Computed values

compound & case & method & result \\
\hline
gaseous GaEt3(NH2Me) & - & PBE0-D3(BJ) & magnitude of the dipole moment 4.05 D; energy of the highest occupied molecular orbital -6.19 eV; calculated ΔE$_{HOMO}$-LUMO 5.63 eV; zero point energy 686.1 kJ mol⁻¹; standard absolute molar entropy, 298 K 518 J/(mol K); strongest infrared absorption peak, harmonic wavenumber 3012 cm-1 \\
gaseous Al(hfac)Cl2 & hfac: hexafluoroacetylacetonate & PBE0-D3(BJ) & molecular dipole 3.84 D; HOMO level -8.93 eV; calculated E$_{LUMO}$ − E$_{HOMO}$ 4.91 eV; zero-point vibration energy 189.2 kJ mol⁻¹; S⦵ at 298 K 530 J/(mol K) \\
gaseous Ta(NtBu)(NH2)3 & name: triamido(tert-butylimido)tantalum & ωB97M-V without VV10//ωB97X-D3(BJ) & net dipole moment 1.46 D \\
Na + Rh system (two neutral atoms in free space) & lowest electronic state found, positive if the Rh end is positive & scalar-relativistic r²SCAN & dipole moment at R = 1.8 Å -3.63 D; dipole moment at R = 2 Å -3.80 D; dipole moment at R = 2.2 Å -4.04 D; dipole moment at R = 2.4 Å -4.41 D \\
gaseous Co(SiCl3)(CO)4 & - & PBE0-D3(BJ) & magnitude of the dipole moment 2.55 D; energy of the highest occupied molecular orbital -8.16 eV; calculated ΔE$_{HOMO}$-LUMO 6.42 eV; zero point energy 107.8 kJ mol⁻¹; standard absolute molar entropy, 298 K 520 J/(mol K); strongest infrared absorption peak, harmonic wavenumber 2144 cm-1 \\
gaseous Sn(iPr)(NMe2)2 & name: bis(dimethylamido)(isopropyl)tin & ωB97M-V without VV10//ωB97X-D3(BJ) & net dipole moment 0.53 D \\
gaseous [AlCl2(OH)]2 & - & PBE0-D3(BJ) & magnitude of the dipole moment 0.01 D; energy of the highest occupied molecular orbital -9.17 eV; calculated ΔE$_{HOMO}$-LUMO 7.94 eV; zero point energy 99.2 kJ mol⁻¹; standard absolute molar entropy, 298 K 444 J/(mol K); strongest infrared absorption peak, harmonic wavenumber 929 cm-1 \\
gaseous Mo2(O2CCF3)4 & from the crystal with space group P-1, 1 formula unit per primitive cell & rev-vdW-DF2 & permanent electric dipole moment (μ) 0.00 D; average Mo–O bond length 2.084 angstrom; mean bridged Mo-Mo distance 2.112 Å \\